1. amorphous InGaZnO4 of low density (4.75 g/cm³), O atom (bonded to 1 In and 2 Zn at 1.88 to 2.01 Å), defect-free, quenched sample 2: HSE06 on r2SCAN geometries (remark: such values missed their lab check; a learned potential made the glass) ¹⁷O quadrupole coupling constant (C_Q) 5.33 MHz